First-principles data

Crystal & Symmetry & System & Theory & Result \\
\hline
Mo4Se5Te3 & Pm & -1.5% biaxial strain in the (001) plane, other dimensions held & HSE & theoretical band-gap energy 1.08 eV \\
NiCo$_2$Fe$_2$ & C2/m & pressure: 10 GPa & GGA-PBEsol & magnetization M 1.77 μB/atom \\